Calculated properties

TlBr, 2D slab, under an in-plane biaxial strain of +1.6% by PBE (remark: without LO-TO splitting) => highest-frequency Γ mode without LO–TO splitting 110 cm^-1